* tetragonal CaB2C2 (I4/mcm): GLLB-SC computed lowest direct bandgap 1.795 eV
* cubic Ta3Mo13 (Pm-3m): MACE-MPA-0 (machine-learned potential) Voigt-Reuss-Hill Poisson ratio ν_VRH 0.345, aggregate compressional wave velocity VP 6.241 km/s, polycrystalline shear wave velocity 3.032 km/s, Debye temperature from elastic wave velocities 401.6 K